First-principles data

According to WC, rhombohedral lanthanum rhodium germanide (La2Rh3Ge) (space group #166) (biaxial ε∥ = -4.5%, (0001) plane) has a density of states within about 0.2 eV of the Fermi level of 0.614 states/eV per atom. According to DFT (LDA), orthorhombic Al5PN2Sb2 (space group #44) has a density of states within about 0.2 eV of the Fermi level of 0.290 states/eV per atom. At the optB88-vdW level, hexagonal niobium molybdenum nitride (Nb2Mo3N5) (space group #187) shows a density of states within about 0.2 eV of the Fermi level of 0.399 states/eV per atom. At the DFT (PBEsol) level, tetragonal Au-Ag-Zn compound AuAg2Zn (space group #119) shows a density of states within about 0.2 eV of the Fermi level of 0.277 states/eV per atom, a mean Fermi velocity of 12.75 10⁵ m/s, a shear modulus (Hill average) of 22.89 GPa, a Young's modulus (Hill average) of 64.89 GPa, an elastic constant C11 of 140.3 GPa and an elastic constant C12 of 130.8 GPa. According to hybrid DFT (HSE06), orthorhombic palladium boride (Pd2B) (space group #58) (uniaxial strain ε = -1% along [001]) has a density of states within about 0.2 eV of the Fermi level of 0.210 states/eV per atom, an energy relative to the unstrained cell of 0.515 meV/atom and a uniaxial stress, positive in tension of -1.719 GPa. At the DFT (r2SCAN) level, SrMg2Zn2 (space group I4/mmm) shows a density of states within about 0.2 eV of the Fermi level of 0.575 states/eV per atom, a Drude plasma energy (mean over directions) of 6.540 eV, a Drude plasma energy (in the basal plane) of 6.544 eV, a Drude plasma energy (along c) of 6.531 eV, a resistivity times mean free path, ρλ (mean over directions) of 10.05 10⁻¹⁶ Ω m² and a resistivity times mean free path, ρλ (in the basal plane) of 9.714 10⁻¹⁶ Ω m². At the HSE03 level, hexagonal Au-Sn compound AuSn (space group #191) (in the CuSn lattice) (remark: doubtful) shows a density of states within about 0.2 eV of the Fermi level of 0.313 states/eV per atom. According to DFT (PBEsol), tetragonal niobium aluminum nitride (NbAlN2) (space group #141) has a density of states within about 0.2 eV of the Fermi level of 0.215 states/eV per atom, a shear modulus (Hill average) of 175.7 GPa, a Young's modulus (Hill average) of 439.3 GPa, an elastic constant C11 of 565.6 GPa, an elastic constant C12 of 174.2 GPa and an elastic constant C13 of 123.0 GPa.